Simulation summary

A pair made of B on the C site and N on the C site in 3C-SiC (F4̄3m, no. 216) (most favourable atomic arrangement for each defect charge) was studied in DD-r²SCAN (remark: not checked against measurements), where its relaxation volume (charge state +1, electron reservoir at the VBM) equals 1.9 Å^3, its relaxation volume of the defect with charge +1, electron chemical potential at the CBM equals 1.6 Å^3, its minimum dE_f/dε over defect orientations for biaxial tensile strain in the (001) plane, q = +1, EF at the VBM equals -64 meV/%, its biaxial strain coefficient of the defect formation energy ((001) plane, tensile positive), highest value over all orientations, charge state +1, Fermi energy at the valence-band edge equals 14 meV/%, its strain derivative of the defect formation energy for uniaxial stress along [110] (tensile strain positive), charge state +1, EF at the VBM, minimum over defect orientations equals -35 meV/% and its formation energy change per unit tensile strain under [110] uniaxial stress, highest value over orientations, q = +1, EF at the valence band maximum equals 50 meV/%.
The band of the O-H stretch of OH bonded to Hf (the highest in wavenumber of 3 such; one mode per cell) at the reacting site before the step Hf-O-H* + SiH3(NiPr2) → Hf-O-SiH3* + HNiPr2 (earlier: HfCl4 binds at O-H and loses Cl as HCl, then H2O replaces the grafted group's Cl with OH, releasing HCl (three times)) on hydroxylated α-cristobalite SiO₂(101) (single silanols, 4.9 OH/nm²) (cell area 1.6 nm²) was studied in DFT-PBEsol (remark: such values missed their lab check in r2SCAN+rVV10), where its band position (harmonic approximation) equals 3828 1/cm.
A pair made of Si on the N site and a N vacancy defect in beta-Si₃N₄ (charge -3, spin 1/2, on the N site with 3 Si at a mean 1.74 Å and the N site with 3 Si at a mean 1.74 Å, about C1 symmetry, nucleus: Si with 4 N at 1.69 to 1.75 Å, 5.23 Å from the atom with the most spin) was studied in DFT-HSE06 (remark: the isotropic part lacks core polarization), where its ²⁹Si isotropic hyperfine coupling constant equals -50.4 MHz and its ²⁹Si anisotropic hyperfine parameter b (with A∥ = a + 2b) equals -2.20 MHz.
The deformation-type intrinsic stacking fault (I2) on (0001) in BeO (P6₃mc, no. 186) (biaxially stretched by 2% in the plane) was studied in HSE06 on r²SCAN geometries (remark: not checked against measurements), where its fault energy per unit area equals 115 mJ/m².
Within DLPNO-CCSD(T)/CBS//B3LYP-D4 plus ωB97M-V/SMD solvation with no outer waters, [In(H₂O)₆]³⁺ + C₂H₂N₃⁻ ⇌ [In(C₂H₃N₃)(OH)(H₂O)₄]²⁺ + H₂O in water (ligand, in any protonation state: 1,2,3-triazole) (remark: the same calculation in ωB97M-V/SMD missed its lab check; the method's mean absolute error on like measurements is 9.5 log units) is found to have a log K for binding at 25 °C of 15.8.
Within harmonic transition-state theory on rev-vdW-DF2, CH₃OH* dissociation to CH₂OH* + H* on Cl/Rh(111) with 7.0 Cl atoms/nm² (surface cell area 1.01 nm²) (remark: this method missed its lab check on clean surfaces' barriers) is found to have a log10 k_fwd (s⁻¹) at 200 °C of 3.8, a log10 k_fwd (s⁻¹) at 300 °C of 5.3, a log10 k_fwd (s⁻¹) at 400 °C of 6.4, a log₁₀(k_−1/s⁻¹), reverse step, per site with θ = 1 for each reacting adsorbate, T = 300 °C of 9.1 and a log10 of the reactive uptake coefficient at 300 °C, excluding site blocking by the layer of -8.3.
Within r²SCAN+rVV10, the band of the wag of SiH2 bonded to C and Ge (mixed with the rock of CH3 bonded to Si; one mode per cell) at the reacting site after the step SiH3CH3(g) → SiH2CH3* + H* (at neighbouring atoms of two dimers in one row (bare Si and bare Ge)) on pristine Si(001)(2×1) (cell area 2.4 nm²) (remark: the product may have lower forms) is found to have a participation of the named motion in the band of 45 %.
Within scalar-relativistic PBE0, the Be–Al pair (neutral atoms, isolated) (energies in the center-of-mass system, collision at zero impact parameter, lowest state found) (remark: not checked against measurements) is found to have a closest-approach distance at 1 eV of 1.756 angstrom, a closest-approach distance at 3 eV of 1.552 angstrom, a closest-approach distance at 10 eV of 1.251 angstrom, a closest-approach distance at 30 eV of 0.908 angstrom, a closest-approach distance at 100 eV of 0.614 angstrom and a closest-approach distance at 300 eV of 0.4151 angstrom.
the second transition state in the aqueous cleavage of the B-O bond of B(OH)2-OSi(OH)3 (a cluster model of borosilicate glass) by NH3 (3 further explicit waters, etchant at 1 mol/L, associative path; at this point: 3 H transfers) was studied in B3LYP-D4/C-PCM, where its B-O bond distance (bond to the leaving group) equals 1.499 angstrom and its abs(ν_imag) equals 616 1/cm.
the second transition state in the aqueous cleavage of the Si-Si bond of SiH2(OH)-SiF3 (a cluster model of silicon) by water (3 further explicit waters, in pure water, associative path; at this point: H transfer) was studied in ωB97M-V/SMD//B3LYP-D4, where its WBI of the Si–Si bond to the leaving group equals 0.71, its charge of the central Si in Knizia's intrinsic atomic orbital scheme equals 1.01 e and its IAO charge on the leaving Si equals 1.42 e.
an O vacancy in a stack of amorphous HfO2 and amorphous SiO2 between TiN(001) electrodes with 1.7 more O per nm² (2.0 Å from the outermost electrode plane at interface 2 (with a-SiO₂), site bonded to 1 Si and 1 Ti, 8.6×10¹³ cm⁻²) was studied in LAK (remark: one site in one model; only its sign was checked against measurements), where its change in the barrier to electrons at the gate electrode (positive when the effective work function goes up) equals 0.19 eV.
Within DFT-r2SCAN, an O atom (bonded to 2 In and 1 Zn; 3.88 Å from the defect) at interstitial H (charge -1; as a hydroxyl; nearest metals In at 2.6 Å, In at 2.6 Å, Ga at 2.7 Å, Ga at 2.8 Å and In at 2.8 Å) in reduced-density amorphous InGaZnO₄ (ρ = 5.24 g cm⁻³) (remark: not checked against measurements; a learned potential made the glass; metals trap two of the electrons, and in HSE06 such forms are almost never as stable as charge +1; without the cell's charged background, about 0.2 eV higher per unit of positive charge; with the core hole its sign may differ) is found to have an initial-state O 1s core-level binding energy shift relative to the O average in the defect-free film of -0.81 eV and an initial-state O 1s core-level binding energy shift relative to the same atom in the defect-free structure of -0.21 eV.
Within PBE0-D3(BJ)//ωB97X-D3(BJ), the gas-phase dissociative electron attachment e⁻ + C2F5CH=CH2 → CH2CHCF2CF2⁻ (as loosely held pieces) + F (parent molecule: 3,3,4,4,4-pentafluoro-1-butene) (remark: not checked against measurements) is found to have a thermochemical threshold at 0 K of 3.44 eV.
CoMo₃B₃ (Cmcm, no. 63) (structure optimized with r2SCAN, axes chosen so that c > b > a) was studied in HSE06 + Boltzmann transport with a constant mean free path (remark: the same calculation in r2SCAN missed its lab check; a component's sign depends on the scattering that is assumed), where its ordinary RH at 295 K (H ∥ a, low-field limit, negative if electron-like) equals 0.308 ×10⁻¹⁰ m³/C, its normal Hall coefficient at 295 K (low field along b, negative for n-type conduction) equals -0.544 ×10⁻¹⁰ m³/C, its low-field ordinary Hall coeff. (295 K, B ∥ c, n-type negative) equals -6.53 ×10⁻¹⁰ m³/C and its ordinary RH at 295 K (low-field limit, directional average, negative if electron-like) equals -2.25 ×10⁻¹⁰ m³/C.
Within DFT-HSE06, a vacancy of Hf in HfZrO4 (Pc) (an ordered alloy, in its lowest form at each charge) (remark: not checked against measurements) is found to have a min eig(Pij), elastic dipole tensor, q = -4, EF − E_VBM = 0 (positive for expansion) of 5.6 eV, a middle eigenvalue of the elastic dipole tensor, charge state -4, EF at the valence band maximum (positive for lattice expansion) of 19.9 eV and a largest principal value of the elastic dipole tensor in charge state -4 with the Fermi level at the VBM (positive for lattice expansion) of 20.4 eV.
Pd₂BaAs₂ (I4/mmm, no. 139) (r2SCAN-optimized geometry) was studied in DFT-PBEsol, where its a-axis ρ₀λ figure of merit in the constant-mean-free-path approximation equals 14.4 ×10⁻¹⁶ Ω m², its resistivity–mean free path product for transport along c, constant-λ approximation equals 50.0 ×10⁻¹⁶ Ω m² and its resistivity-mean free path product ρλ in the constant-λ approximation (from the orientationally averaged conductivity) equals 18.9 ×10⁻¹⁶ Ω m².
Bi₂Ni₃S₂ (C2/m, no. 12) (r2SCAN-relaxed structure, c < b < a) was studied in HSE06 + Boltzmann transport with a constant mean free path (remark: not checked against measurements), where its transverse Lorentz-force magnetoresistance Δρ/ρ (mean over three axes, B × MFP = 100 T nm) equals 1.3 %, its transverse Lorentz-force magnetoresistance Δρ/ρ (mean over three axes, B × MFP = 1000 T nm) equals 41 %, its longitudinal orbital magnetoresistance Δρ/ρ at Bℓ = 100 T nm, averaged over three axes equals 0.77 % and its longitudinal orbital magnetoresistance Δρ/ρ at Bℓ = 1000 T nm, averaged over three axes equals 17 %.
the gas-phase ion-pair formation e⁻ + SnCl3(OSiMe3) → SnCl2(OSiMe3)⁺ (rearranged) + Cl⁻ + e⁻ was studied in B2GP-PLYP-D3(BJ)//ωB97X-D3(BJ) (remark: not checked against measurements), where its thermochemical threshold at 0 K equals 6.76 eV.
Within r²SCAN+rVV10, the reaction Hf(OCH3)2* + Cl* + CH3OH(g) → Hf(OCH3)3* + HCl(g) at a top Hf atom (originally bonded to 4 O and 3 Cl) on chlorinated (1̄11) facet of m-HfO₂ carrying 9.2 Cl per square nanometre (1.31 nm² surface cell) (remark: not checked against measurements; includes the strain of a crowded layer; may include a rearrangement of the surface) is found to have a ligand-uptake reaction energy of -0.28 eV.
calcium-doped wurtzite ZnO (8.33% of cation sites) (0 GPa, Zn₄₄Ca₄O₄₈ quasirandom supercell, single configuration) was studied in r²SCAN+rVV10, where its crystal density equals 5.455 g/cm³, its ω_eff,⊥ of the polar phonons (⊥ c) equals 402 1/cm and its effective frequency of polar phonons polarised along c equals 368 1/cm.
beta-TiCl3 (P63/mcm) was studied in r²SCAN+rVV10//rev-vdW-DF2 (remark: has imaginary modes; open d shells are described poorly without a U; only collinear orders in a small cell were searched), where its net magnetisation per formula unit equals 0.00 μ_B and its largest atomic magnetic moment equals 0.55 μ_B.
B19 IrW (Pmma, no. 51) was studied in DFT-r2SCAN (remark: not checked against measurements), where its PDOS_W-s(EF)/ΣPDOS(EF) equals 3 %, its W p contribution to the projected density of states at the Fermi level equals 4 %, its percentage W d character of the projected density of states at the Fermi level equals 54 %, its PDOS_Ir-s(EF)/ΣPDOS(EF) equals 2 %, its Ir p contribution to the projected density of states at the Fermi level equals 5 % and its percentage Ir d character of the projected density of states at the Fermi level equals 33 %.
Within rev-vdW-DF2//r²SCAN+rVV10, the reaction Ru(tmm)(CO)3 → Ru(tmm)(CO)3* (between the inhibitors; Ru(tmm)(CO)3 = tricarbonyl(trimethylenemethane)ruthenium) at a full inhibitor layer of trimethylamine (bound by NMe3 → C3H8N* + ½ H2; 3.2 per nm²), less one molecule per cell, on pristine Ru(0001) (1.57 nm² supercell) (remark: not checked against measurements; the top may be a constrained point on the way into the layer) is found to have an apparent activation energy relative to the separated reactants of -0.22 eV and an activation energy Ea referenced to the adsorbed state of 0.44 eV.
OH adsorbed at the bare (100) face of cubic TaN, distorted (molecular adsorbate, areal density 0.65 nm⁻²) was studied in r²SCAN+rVV10 (remark: the thin slab distorts; the surface is metastable, as it has a lower form), where its net Bader charge of the adsorbate equals -0.62 e, its work function shift upon adsorption equals 0.06 eV and its absolute value of the Hirshfeld magnetic moment on the adsorbate equals 0.00 μ_B.
Within RPBE//rev-vdW-DF2, the reaction WOF4(g) + 4 SiH3CH3(g) → WSi2(s) + 2 SiF2(g) + CO(g) + 15/2 H2(g) + 3 CH3(g) (remark: this method missed its lab check, putting depositions too far uphill) is found to have an electronic reaction energy ΔEr of 7.92 eV, a ΔG_rxn (200 °C, each gas at 1 bar) of 1.87 eV, a ΔG_rxn (300 °C, each gas at 1 bar) of 0.80 eV and a ΔG_rxn (400 °C, each gas at 1 bar) of -0.28 eV.
gaseous Mo(CO)2(PF3)⁺ (doublet, cation of: dicarbonyl(trifluorophosphine)molybdenum) was studied in B2GP-PLYP-D3(BJ)//ωB97X-D3(BJ), where its quartet–doublet electronic energy gap (EQ − ED) equals 0.37 eV.
Within ωB97M-V//ωB97X-D3(BJ), the gas-phase dissociation Ru(CO)(CNMe)⁻ → Ru(CNMe)⁻ + CO (CNMe: methyl isocyanide) (remark: not checked against measurements) is found to have an energy change on dissociation at 0 K of 1.79 eV.
A free-standing 1.98 nm diameter [110] nanowire of Al (Fm-3m) (55 atoms per repeat) was studied in RPBE on rescaled r²SCAN geometries (remark: this method missed its lab check on elements' work functions), where its work function equals 4.04 eV.
The reaction SiMe3(NMe2) → SiMe3* + NMe2* (SiMe3(NMe2) = (dimethylamino)trimethylsilane) on hydroxylated (1̄11) surface of monoclinic ZrO₂, with 4.5 bridging OH groups per nm² (1.33 nm² supercell) was studied in HSE06-D3(BJ)//r²SCAN+rVV10 (remark: not checked against measurements), where its E(adsorbed products) − E(separated reactants), with the surface annealed equals -1.17 eV.
Within HISS, hydrogen interstitial close to the amorphous HfO₂/amorphous InGa₃Zn₂O₈ interface (on the a-InGa₃Zn₂O₈ side, 1.4 Å from interface 1, bonds: 1 O at charge +1, 1 In and 1 Zn at charge -1) (remark: one site in one model; shallow levels aren't counted) is found to have a Fermi-level-independent charge state in the band gap of amorphous InGa₃Zn₂O₈ of 1 e.
Within DFT-PBEsol, V_PdV_Si in PdSi (Pnma, no. 62) (remark: the same calculation in r2SCAN missed its lab check on diffusion in compounds) is found to have an effective defect formation energy in the stoichiometric compound at 300 °C of 1.79 eV.
Within DFT-PBEsol, gadolinium-doped wurtzite Al₀.₈₃Sc₀.₁₇N (8.33% of cation sites) (fully relaxed, single Al₃₆Sc₈Gd₄N₄₈ SQS, single domain) (remark: not checked against measurements) is found to have an e33 of 2.20 C m⁻², an e31 of -0.73 C m⁻², an e15 of -0.33 C m⁻² and a piezoelectric stress constant e31,f of a clamped thin film of -1.91 C m⁻².